When V2RuIrO8 [No. 10] is calculated with DFT-LDA, the mean distance from Ru to its 6 nearest neighbours is 1.964 Å and the mean distance from V to its 6 nearest neighbours is 1.889 Å.

We ran HSE on a neutral Al vacancy in InAlAsSb [Pmm2] (32-atom cell) and found that its net spin moment of the cell is 1 μB and its largest spin moment on one atom is 0.140 μB.

We ran GGA-PBEsol on the (010) sodium sulfide surface [No. 62] (4.3 Å thin film) and found that its ionization energy is 3.2 eV.

When the (110) NaAgO surface [No. 216] (6.0 Å thin film) is calculated with r²SCAN (remark: doubtful: it includes the strain energy of another functional's geometry), the surface energy is 0.5 J/m².